Calculated properties

r2SCAN predicts that AuPt in R3̄m, rhombohedral (on the lattice of PtPd) has a mean density of states in a window of roughly ±0.2 eV centred on E_F of 0.523 states/eV per atom and an average electron speed at the Fermi level of 7.158 10⁵ m/s.